DFT results

crystal, space group, system, functional, remark, result
bixbyite In2O3, "Ia-3, #206", "F_O–V_O, at the lowest point of the migration energy curve", HSE06, the pair may not be bound; a rival form or path lies close; not checked against measurements, "V_rel (q = +3, EF = VBM) 6.9 Å^3; relaxation volume at charge +3, Fermi level at the bottom of the conduction band 24.7 Å^3"
non-crystalline In–Ga–Zn oxide with [In]:[Ga]:[Zn] = 1:1:2, -, "O atom (bonded to 1 In and 3 Zn; 2.98 Å from the defect) at an O vacancy (charge 0; the missing O was bonded to 2 Ga and 1 Zn; nearest metals Ga at 1.4 Å, Ga at 1.4 Å, Zn at 2.1 Å, In at 3.1 Å and Zn at 3.2 Å)", HSE06 on r²SCAN geometries, such values missed their lab check; a learned potential made the glass, C_Q(¹⁷O) 2.74 MHz
non-crystalline In–Ga–Zn oxide with [In]:[Ga]:[Zn] = 1:3:2, -, "Zn atom (neighbours O at 1.90, 1.94, 2.00 and 2.03 Å; nearest metal Ga at 2.87 Å; 4.66 Å from the defect) at an O vacancy (charge +1; the missing O was bonded to 3 Ga; nearest metals Ga at 1.7 Å, Ga at 1.8 Å, Ga at 1.9 Å, Zn at 3.5 Å and Zn at 3.5 Å)", r2SCAN, not checked against measurements; a learned potential made the glass; the isotropic part lacks core polarization; this form is never the stable one in HSE06, ⁶⁷Zn isotropic hyperfine parameter A_iso 18.1 MHz; smallest-magnitude principal component of the zinc-67 hyperfine interaction 17.0 MHz; principal ⁶⁷Zn HFCC (middle in magnitude) 17.6 MHz; zinc-67 principal hyperfine parameter A of largest magnitude 19.8 MHz
dissociation of adsorbed BO into adsorbed B and O on Si-terminated NbSi2(10-12), -, -, r²SCAN+rVV10//rev-vdW-DF2, the same calculation in rev-vdW-DF2 missed its lab check, Ea from the adsorbed reactant 0.72 eV
perovskite SrTiO3 supercell of 4 formula units with 1 Sr replaced by Bi and another 1 by Na, -, "lowest-energy ordering sampled, stress-free Pm structure, pseudocubic axes labeled so that a ≤ b ≤ c", LDA, the same calculation in PBEsol on the r2SCAN+rVV10 structure missed its lab check, optical dielectric constant along the a axis 6.36; ion-clamped dielectric constant along b 6.44; ε^∞_cc 6.20
Si-Cl cleavage by OH⁻(aq) in SiCl3-Cl, -, "with 3 extra explicit water molecules and 1 M etchant, via an associative route", r²SCAN-D4/SMD//B3LYP-D4, this method missed its lab check; the change with temperature is unreliable, log10 of the per-bond transition state theory rate in s⁻¹ at 80 °C in 1 M etchant 3.7
AlCl2* on Al-terminated Al3Ta(110), -, -, rev-vdW-DF2, -, total net Bader charge summed over the adsorbate atoms -0.42 e; work function change upon adsorption at one adsorbate per 1.4 nm² 0.29 eV; highest harmonic vibrational frequency of the adsorbate 461 cm⁻¹
non-crystalline In-Ga oxide of metal composition In:Ga = 2:1, -, "Ga atom (neighbours O at 1.82, 1.84, 1.84 and 1.88 Å; nearest metal In at 3.05 Å; 4.82 Å from the defect) at an O vacancy (charge +1; the missing O was bonded to 2 In and 2 Ga; nearest metals Ga at 1.8 Å, Ga at 1.9 Å, In at 2.6 Å, In at 2.9 Å and Ga at 3.4 Å)", r2SCAN, not checked against measurements; a learned potential made the glass; this method's Ga and In couplings were 30 to 70% too small in two measured radicals; the isotropic part lacks core polarization; this form is never the stable one in HSE06, a_iso for ⁶⁹Ga 86.6 MHz; ⁶⁹Ga principal HFCC (smallest in magnitude) 82.8 MHz; principal value of A(⁶⁹Ga) with the second-largest magnitude 83.2 MHz; largest-magnitude principal value of the ⁶⁹Ga hyperfine tensor 93.7 MHz
reaction HfCl2(OH)⁺(g) → HfCl(OH)(g) + Cl⁺(g), -, -, ωB97M-V//ωB97X-D3(BJ), not checked against measurements; the spin-orbit correction may lower a closed shell slightly too much, 0 K dissociation energy 10.69 eV
first transition state in the aqueous cleavage of the Si-O bond of Si(CH3)(OH)2-OSiH3 (a cluster model of a low-k organosilicate) by H3PO4 with H3O⁺, -, "3 further explicit waters, etchant at 1 mol/L, its parts already together, associative path; at this point: Si-O forms and H transfer", B3LYP-D4/C-PCM, -, "Si–O distance to the leaving group 1.683 Å; modulus of the imaginary frequency ωi 86 cm⁻¹; r(Si–O, forming) 2.229 Å; angle between the forming bond and the leaving-group bond 173 deg"
"AlMe2Cl adsorbed on hydroxylated wurtzite ZnO(10-10), with 3.0 terminal OH, 3.0 bridging OH and 3.0 H2O per nm²", -, "undissociated, 0.75 molecules/nm²", RPA@PBEsol//r²SCAN+rVV10, "not checked against measurements; counts from the monomer, though the vapour can be largely dimers; a bond of the surface opens", Ead (negative values indicate attraction to the surface) -1.75 eV
a free-standing (-101) film of 8 cation layers cut from monoclinic (P21/c) HfO2, -, "at -3% biaxial strain, bare", one-shot HSE06 on r²SCAN+rVV10 orbitals and geometries, this method missed its lab check; the k-mesh can miss a band edge, "IP (bulk VBM, average of both sides) 7.65 eV"
gaseous Mn(CO)3, -, name: tricarbonylmanganese, PBE0-D3(BJ)//ωB97X-D3(BJ), not checked against measurements; a ground state's spin is unsure, adiabatic electron affinity 1.35 eV
single W adatom on Mo(110) with In in a quarter of its top layer, -, -, transition-state theory on RPBE with r²SCAN+rVV10's prefactor, "not checked against measurements; the added element's arrangement is assumed; the prefactor is assumed, and may be tenfold off", single-path rate of place exchange between adatom and surface atom at 25 °C 7.8e-23 s⁻¹; single-path rate of place exchange between adatom and surface atom at 100 °C 8.6e-16 s⁻¹; single-path rate of place exchange between adatom and surface atom at 250 °C 9.2e-08 s⁻¹; single-path rate of place exchange between adatom and surface atom at 400 °C 0.0026 s⁻¹
amorphous InGaZnO4 of low density (5.53 g/cm³), -, "13 O atoms (those within 4 Å of the defect) at an O vacancy (charge 0; the missing O was bonded to 1 Ga and 3 Zn; nearest metals Zn at 1.7 Å, Ga at 1.8 Å, Zn at 2.2 Å, Zn at 3.3 Å and Zn at 3.5 Å)", r2SCAN, not checked against measurements; a learned potential made the glass, mean initial-state ΔEB(O 1s) relative to the same atoms with no defect -0.14 eV
SiH(ads) → H(ads) + Si(ads) over Rh(111) at 7.9 nm⁻² CO precoverage, -, 1.01 nm² of surface per periodic cell, r²SCAN+rVV10//rev-vdW-DF2, "the same calculation in rev-vdW-DF2 missed its lab check on clean surfaces' barriers; the barrier may be too high, as the path starts above the reactants' lowest state; the slab's lower magnetic state isn't used; the clean surface's value is doubtful", "ETS(covered) − ETS(clean), both relative to the gas phase 0.42 eV"
"(OH + H)/Si(100)-(2×1) (1 OH and 1 H per dimer, all OH on the same side of the row)", -, "reaction O-[C3H9Si]* + MoO2Cl2 → O-MoOCl2(O[C3H9Si])* at a full inhibitor layer of (dimethylamino)trimethylsilane (bound by SiMe3(NMe2) + H* → SiC3H9* + C2H7N; 3.4 per nm²), less one molecule per cell,, 1.18 nm² surface unit cell, gas-phase pressure of 10 Pa", transition-state theory on optB88-vdW//r²SCAN+rVV10, not checked against measurements; with estimated vibrations, "common logarithm of the forward reaction rate coefficient (per second, from the adsorbed state) at 400 °C 1.5"
HfB12, "Fm-3m, #225", DFT-r2SCAN optimised crystal structure, PBEsol + Boltzmann transport with a constant mean free path, the same calculation in r2SCAN missed its lab check, apparent carrier concentration from the magnitude of the mean Hall coefficient at 295 K 2.73 ×10²² cm⁻³; Hall mobility at 295 K normalized to a 1 nm mean free path 1.76 cm² V⁻¹ s⁻¹
polar orthorhombic (Pca21) Hf0.5Zr0.5O2 with Ga on 12.5% of the cation sites and Ta on 12.5% of the cation sites, -, "stress-free, one quasi-random Hf12Zr12Ga4Ta4O64 cell, uniform polarization reversal with oxygen crossing the cation planes, through Pbcm", r²SCAN+rVV10, this method missed its lab check; real films switch at far lower fields, "intrinsic coercive field for forward switching, from the steepest slope of the energy path 13.9 MV/cm; intrinsic coercive field from the maximum slope of the switching path, backward 14.7 MV/cm"
"S adatom on MnP-type NiSi(010), one per surface cell", -, slab cell with in-plane area A = 114 Å^2, r2SCAN, -, "d_Ni-S (mean, added atom–substrate bonds) 2.38 Å; d_Si-S (mean, added atom–substrate bonds) 2.23 Å"
YPdTl, "P-62m, #189", DFT-r2SCAN optimised crystal structure, PBEsol, -, "ballistic-limit conductance per cross-sectional area, current crossing the (0001) plane 0.596 ×10¹⁵ S/m²; ballistic-limit conductance per cross-sectional area, current crossing the (10-10) plane 0.291 ×10¹⁵ S/m²; ballistic-limit conductance per cross-sectional area, current crossing the (11-20) plane 0.290 ×10¹⁵ S/m²; ballistic-limit conductance per cross-sectional area, current crossing the (10-11) plane 0.570 ×10¹⁵ S/m²"
"La-Mo co-doped Pbcn HfO2 (6.25 cat.% La, 3.12 cat.% Mo)", -, "no applied stress, one SQS realization with cell contents Hf29La2MoO64", HSE06 on r²SCAN+rVV10 geometries, not checked against measurements, "energy difference from the polar Pca2_1 phase, E − E(Pca2_1) -0.2 meV per formula unit"
aqueous oxidation of the Si-Si bond of Si(OSiH3)(SiH3)2-SiH3 (a cluster model of silicon under its native oxide) by H2O2, -, "stepwise oxidation mechanism, 3 additional explicit waters, etchant concentration 1 mol/L", r²SCAN-D4/SMD//B3LYP-D4, this method missed its lab check, "free energy of the pre-reaction complex with respect to the isolated reactants at 25 °C 28.9 kJ mol⁻¹; ΔG of the adduct intermediate with respect to the separate reactants at 25 °C 72.2 kJ mol⁻¹; Gibbs free energy of TS2 (Si–O formation, Si–Si and O–O cleavage, H transfer) relative to the separated reactants at 25 °C 60.5 kJ mol⁻¹; relative Gibbs energy of the post-reaction complex (25 °C, separated reactants as zero) -478.3 kJ mol⁻¹"
gas-phase dissociative ionization e⁻ + tBu-amd → CH3CNC(CH3)3 + NtBu⁺ (rearranged) + 2 e⁻, -, "parent molecule: the neutral radical of the N,N'-di-tert-butylacetamidinato ligand", PBE0-D3(BJ)//ωB97X-D3(BJ), not checked against measurements, "Eth (thermochemical, 0 K) 9.03 eV"
Si dangling bond (backed by three O) near the interface of SiO2 on Si(001) under 1.5% biaxial tension, -, "a-SiO2 side of interface 2, d = 3.6 Å", HSE06, one site in one model, "total spin magnetization in charge state 0 1 μB; d(Si–O), shortest bond of the Si atom, q = 0 1.626 Å; atomic charge of Si in the intrinsic atomic orbital basis, charge state 0 1.40 e; largest atomic Hirshfeld spin population, on Si, charge state 0 0.70 μB"
polar orthorhombic (Pca21) HfO2 with Ti on 6.25% of the cation sites, -, "clamped to the polar phase's (111) plane at -1% biaxial strain, in its own lowest orientation, one quasi-random Hf30Ti2O64 cell", LDA, not checked against measurements, calculated Eg (counting any defect levels) 3.1 eV
"Mo–La pair (neutral atoms, isolated)", -, "lowest-energy state found, separate α and β spatial orbitals", scalar-relativistic r²SCAN, -, mean-square total spin ⟨S²⟩ at a distance of 0.35 Å 0.75; mean-square total spin ⟨S²⟩ at a distance of 0.4 Å 0.75; mean-square total spin ⟨S²⟩ at a distance of 0.45 Å 0.75; mean-square total spin ⟨S²⟩ at a distance of 0.5 Å 0.75; mean-square total spin ⟨S²⟩ at a distance of 0.6 Å 15.75; mean-square total spin ⟨S²⟩ at a distance of 0.7 Å 3.83
TiAl, "P4/mmm, #123", "glide on (111) with slip vector 1/6[11-2], biaxially stretched by 2% in the plane", r2SCAN, "not checked against measurements; a lower, probably false magnetic state was set aside", "unstable SFE with out-of-plane relaxation only 382 mJ/m²; position of the unstable stacking fault as a fraction of the slip vector (normal relaxation only) 0.63; generalised stacking fault energy at complete slip, with relaxation restricted to the normal direction 200 mJ/m²"
HfSiO4 (amorphous), -, one He atom, rev-vdW-DF2 on r²SCAN+rVV10 geometries, not checked against measurements; a learned potential made the glass, "median permeation activation energy EP (5 cells, maximum along the most favorable pathway through the glass, measured from the free gas) 0.53 eV; overall diffusion barrier along the optimal minimum-energy path (MEP) through the glass, referenced to the lowest-energy site (5-cell median) 0.55 eV"
gaseous GaMe2F, -, name: fluorodimethylgallium, ωB97M-V//ωB97X-D3(BJ), not checked against measurements, adiabatic ionization potential 9.59 eV; adiabatic electron affinity 0.16 eV; anion vertical electron detachment energy (VEDE) 1.12 eV
[Ti(C4H5NO4)(OH)2(H2O)]⁰(aq), -, "octahedral, singlet, ligand bound by 1 amine N and 2 carboxyl O; ligand, in any protonation state: iminodiacetate", B3LYP-D4/C-PCM with 12 explicit outer waters, -, mean Ti–O_carboxyl distance 2.014 Å; dav(Ti–N_amine) 2.307 Å; average Ti–O distance to the hydroxo ligands 1.819 Å; average Ti–O distance to the coordinated water molecules 2.023 Å; number of hydrogen bonds donated to outer-sphere water molecules 5; count of accepted hydrogen bonds from outer-sphere water 5
Cu(111) with adsorbed CH3CHI, -, -, rev-vdW-DF2, -, total net Bader charge summed over the adsorbate atoms -0.20 e; work function change upon adsorption at one adsorbate per 0.9 nm² -0.68 eV; highest harmonic vibrational frequency of the adsorbate 2987 cm⁻¹